DFT results

According to B2GP-PLYP-D3(BJ)//ωB97X-D3(BJ), the gas-phase dissociative ionization e⁻ + MoCpH(CO)2 → MoCpH(CO) + CO⁺ + 2 e⁻ (remark: not checked against measurements; a ground state's spin is unsure) has a thermochemical threshold energy at 0 K of 16.21 eV.
At the ωB97M-V//ωB97X-D3(BJ) level, the appearance of Cl⁺ from gaseous HfF$_2$Cl under electron impact (co-products: HfF$_2$ + 2 e⁻) (remark: not checked against measurements; the spin-orbit correction may lower a closed shell slightly too much) shows a thermochemical threshold energy at 0 K of 17.98 eV.